BaMn3P3 [Pmm2, #25] by r²SCAN => largest atomic moment 3.78 μB, magnetisation 0.32 T, size of the spin polarisation at Fermi level 87 %, lead of parallel spins over the best other order -262 meV per magnetic atom